Simulation summary

CoNi2Al3 (P-3m1) by r2SCAN+rVV10 -> density of states within about 0.2 eV of the Fermi energy 0.641 states/eV per atom
Hf6Ga2Ge (P4/mmm) by r²SCAN -> density of states within about 0.2 eV of the Fermi energy 0.973 states/eV per atom
CdAg3 (P6_3/mmc), +0.75% isotropic strain within the (0001) plane by HSE06 -> density of states within about 0.2 eV of the Fermi energy 0.202 states/eV per atom
Y2Al3Si2 (C2/m), -1.2% isotropic strain within the (100) plane by r2SCAN+SOC -> density of states within about 0.2 eV of the Fermi energy 0.279 states/eV per atom
Pt3CuGe6 (R-3m) by LDA -> density of states within about 0.2 eV of the Fermi energy 0.340 states/eV per atom
Hf2RuGe2 (P4/mbm) by HSE12 -> density of states within about 0.2 eV of the Fermi energy 0.209 states/eV per atom
Ti2Si2WC5 (P3m1) by r²SCAN -> density of states within about 0.2 eV of the Fermi energy 0.350 states/eV per atom
ErPdAs (F-43m) by MS-B86bl -> density of states within about 0.2 eV of the Fermi energy 2.467 states/eV per atom, Fermi-surface average of v_F 0.430 10⁵ m/s, spin polarisation in the vicinity of the Fermi level -95.51 %, highest spin magnetic moment among all atomic sites 2.776 Bohr magnetons
ZrPdCuIn (F-43m), constrained to the TiPdCuIn lattice by LDA (VWN) -> density of states within about 0.2 eV of the Fermi energy 0.366 states/eV per atom, Fermi-surface average of v_F 4.726 10⁵ m/s
A15 Cr3Rh (Pm-3n), +0.5% biaxial strain in the (001) plane by r2SCAN+SOC -> density of states within about 0.2 eV of the Fermi energy 1.502 states/eV per atom, E_strain 0.989 meV per atom, mean in-plane stress σ_∥ (positive = tensile) 2.576 GPa
HfSbO4 (C2/m) by vdW-DF2 -> density of states within about 0.2 eV of the Fermi energy 0.423 states/eV per atom
BaZnPb2 (I4/mmm), +1.5% uniaxial strain along [110] by SOGGA11 -> density of states within about 0.2 eV of the Fermi energy 0.489 states/eV per atom, E_strain 0.452 meV per atom, uniaxial stress (tension positive) 0.517 GPa
LaLuAsBi (R3m), +1.5% isotropic strain within the (0001) plane by PBEsol -> density of states within about 0.2 eV of the Fermi energy 0.175 states/eV per atom, Fermi-surface average of v_F 5.707 10⁵ m/s, E_strain 3.405 meV per atom, mean in-plane stress σ_∥ (positive = tensile) 1.344 GPa
TaMoN (P4/nmm) by rev-vdW-DF2 -> density of states within about 0.2 eV of the Fermi energy 0.270 states/eV per atom
SnHgS2 (R-3m), at 1.5 GPa by r2SCAN+rVV10 -> density of states within about 0.2 eV of the Fermi energy 0.335 states/eV per atom, Fermi-surface average of v_F 5.594 10⁵ m/s
Fe3Zn (Fm-3m) by PBEsol+SOC -> density of states within about 0.2 eV of the Fermi energy 1.014 states/eV per atom, highest spin magnetic moment among all atomic sites 2.280 Bohr magnetons, max. abs. orbital moment on a single atom 0.072 Bohr magnetons